DFT results

Crystal  Space group  Functional  Volume per atom [Å3/atom]
CuAlSeS  #24  B3LYP  21.1
AcIrI  P4/nmm  rev-vdW-DF2  31.2
LiAlTiO4  #74  r²SCAN+U+rVV10  9.7
η-carbide Mo3Mn3C  -  r²SCAN  13.0
Ca2PbGeN4  Pmn21  r²SCAN  15.9
CsP3O8  #2  r²SCAN  17.4
KAg3TeSe  #2  r²SCAN+rVV10  25.5
Be2Ge2AsP3  C2  r²SCANh  17.9